## Hf3Rh3SiGe2 (P-6)
LDA results
remark: doubtful: it includes the strain energy of another functional's geometry
excess enthalpy over a mechanical mixture of P6̄2m HfRhGe and P6̄2m HfRhSi: 1.370 meV atom⁻¹